Task: estimate the r²SCAN result for a MoRe/a-HfO2 gate stack (remark: a learned potential made the glass; this method failed a lab check: effective work function on HfO₂).
Answer: effective work function 3.90 eV

Q: What does r2SCAN+rVV10 give for a film of ZrMo2 (100) [Fd-3m] on Cu3VSe4 (100) [P-43m] (remark: this method failed a lab check: work of separation)?
A: The work of separation is 2.56 J/m².

Task: estimate the r2SCAN with hybrid band edges result for amorphous Ge0.5Nb0.5O1.93N0.21 on 4H-SiC (remark: a learned potential made the glass; this method failed a lab check: barrier for electrons).
Answer: electron barrier 0.173 eV

Q: What does r2SCAN+rVV10 give for a film of KCl (110) [Fm-3m] on TiO2 (110) [P4_2/mnm], coincidence cell 2?
A: The work of separation is 0.575 J/m², the shortest distance across is 2.42 Å and the interface dipole is -1.75 eV.

Task: estimate the r2SCAN+rVV10 result for the Re (0001)/corundum-type Ga2O3 (0001) interface (remark: this method failed a lab check: a work of adhesion's change between two substrates).
Answer: work of separation 1.50 J/m², work of adhesion (at most twice the metal's surface energy) 1.50 J/m² and contact angle 122 degrees

Task: estimate the r²SCAN result for a LuTi/a-HfO2 gate stack (remark: a learned potential made the glass; this method failed a lab check: effective work function on HfO₂).
Answer: effective work function 3.30 eV

Task: estimate the r2SCAN+rVV10 result for a film of LuMg (100) [Pm-3m] on VN (100) [Fm-3m].
Answer: work of separation 2.67 J/m², shortest distance across 2.17 Å and contact potential -0.441 eV

Task: estimate the r2SCAN+rVV10 with HSE06 band edges result for Pm-3m ScPt(110) on Fm-3m Na2O(110), fit 4 (remark: this method failed a lab check: a barrier's change between two metals on one substrate).
Answer: electron barrier 0.123 eV and hole barrier 3.47 eV

Task: estimate the r2SCAN+rVV10 with HSE06 band edges result for Re (0001) [P6_3/mmc] on BAs (110) [F-43m] (remark: this method failed a lab check: a barrier's change between two metals on one substrate).
Answer: electron barrier 1.06 eV and hole barrier 0.689 eV

Task: estimate the r2SCAN+rVV10 result for a film of NaScO2 (0001) [R-3m] on MgCl2 (0001) [P-3m1].
Answer: work of separation 0.200 J/m², shortest distance across 2.88 Å and interface dipole -0.184 eV

Q: What does r2SCAN+rVV10 give for F-43m ZnSe(111)A on R-3m SrUO4(01-12)?
A: The work of separation is 0.938 J/m², the shortest distance across is 2.01 Å and the interface dipole is 0.763 eV.

Q: What does r2SCAN+rVV10 with HSE06 band edges give for a PtSe2/PtTe2 heterobilayer?
A: The electron barrier from the lower sheet into the upper is -0.0272 eV.

Task: estimate the r²SCAN result for the Pt2Si/CdZnTe2 (001) metal-semiconductor junction.
Answer: interface energy 0.953 J/m²

Q: What does r2SCAN+rVV10 with HSE06 band edges give for Al (111) [Fm-3m] on Ga2S3 (010) [Cc] (remark: this method failed a lab check: a barrier's change between two metals on one substrate)?
A: The electron barrier is 0.843 eV and the hole barrier is 2.13 eV.

Task: estimate the r2SCAN+rVV10 result for a film of MgSe (100) [Fm-3m] on TaON (111) [P2_1/c].
Answer: work of separation 0.825 J/m², shortest distance across 2.00 Å and interface dipole -0.405 eV

Q: What does r2SCAN+rVV10 with HSE06 band edges give for Fm-3m AgCl(100) on Fm-3m K2Pt(111)?
A: The valence offset (film less substrate) is -2.07 eV and the conduction offset (film less substrate) is -1.53 eV.